When randomly placed Ni atoms on Co sites in CoSi2 [Fm-3m] (5.8 per 100 lattice sites, or 17% of the Co sites) is calculated with GGA-PBEsol, the root mean square deviation (RMSD) of atomic positions from the lattice sites is 0.02 Å and the ε₁,max over all cells, relative to the perfect crystal at equal volume, ±2 points is 0.3 %.